DFT results

1. amorphous Ga-Zn oxide (Ga:Zn = 1:1), Ga atom (bonded to 4 O; 3.80 Å from the defect) at an O vacancy holding two H (charge 0; as two H on metals; the missing O was bonded to 2 Ga and 1 Zn; nearest metals Ga at 1.8 Å, Zn at 1.9 Å, Ga at 2.2 Å, Zn at 3.2 Å and Ga at 3.2 Å): r²SCAN (remark: such values missed their lab check; a learned potential made the glass) ⁷¹Ga C_Q 12.9 MHz, EFG tensor asymmetry 0.89
2. non-crystalline InGaZnO4, Ga atom (bonded to 4 O at 1.80 to 1.90 Å), quenched structure 2, no defects: HSE06 on r2SCAN geometries (remark: such values missed their lab check; a learned potential made the glass) ⁷¹Ga C_Q 17.9 MHz
3. a-In–Ga–Zn–O with cation ratio In:Ga:Zn = 4:2:3, Ga atom (bonded to 5 O; 2.90 Å from the defect) at interstitial H (charge +1; as a hydroxyl; nearest metals Zn at 2.3 Å, Zn at 2.4 Å, In at 2.7 Å, In at 2.8 Å and Ga at 2.9 Å): HSE06 on r2SCAN geometries (remark: such values missed their lab check; a learned potential made the glass; the structure isn't a minimum in HSE06; includes a lasting rearrangement of the glass) ⁷¹Ga C_Q 9.0 MHz
4. amorphous In-Ga-Zn oxide (In:Ga:Zn = 3:2:1), Ga atom (bonded to 4 O at 1.84 to 1.89 Å), defect-free, quenched sample 1: r²SCAN (remark: such values missed their lab check; a learned potential made the glass) ⁷¹Ga C_Q 19.6 MHz, EFG tensor asymmetry 0.34
5. amorphous In-Ga-Zn oxide (In:Ga:Zn = 2:1:3), Ga atom (bonded to 5 O; 3.98 Å from the defect) at an O vacancy (charge 0; the missing O was bonded to 2 In and 2 Zn; nearest metals Zn at 1.6 Å, In at 1.7 Å, In at 2.4 Å, Zn at 2.4 Å and Zn at 3.7 Å): r²SCAN (remark: such values missed their lab check; a learned potential made the glass) ⁷¹Ga C_Q -15.4 MHz, EFG tensor asymmetry 0.54
6. amorphous GaZnO_x (Ga/Zn = 2/1), Ga atom (bonded to 4 O at 1.82 to 1.86 Å) (the higher in coupling of 2 such), quenched structure 1, no defects: r2SCAN with semicore states (remark: such values missed their lab check; a learned potential made the glass) ⁷¹Ga C_Q 15.0 MHz
7. amorphous InGaO_x (In/Ga = 3/1), Ga atom (bonded to 4 O; 2.66 Å from the defect) at an O vacancy holding one H (charge +1; as H on metal; the missing O was bonded to 1 In and 2 Ga; nearest metals Ga at 1.7 Å, In at 2.2 Å, Ga at 2.4 Å, Ga at 2.7 Å and Ga at 3.5 Å): LAK on r2SCAN geometries (remark: such values missed their lab check; a learned potential made the glass) ⁷¹Ga C_Q -8.7 MHz
8. amorphous In-Ga oxide (In:Ga = 1:5), Ga atom (bonded to 5 O; 3.69 Å from the defect) at an O vacancy holding one H (charge +1; as H on metal; the missing O was bonded to 1 In and 3 Ga; nearest metals Ga at 2.0 Å, In at 2.3 Å, Ga at 2.4 Å, Ga at 2.9 Å and In at 3.6 Å): r²SCAN (remark: such values missed their lab check; a learned potential made the glass) ⁷¹Ga C_Q -19.7 MHz, EFG tensor asymmetry 0.47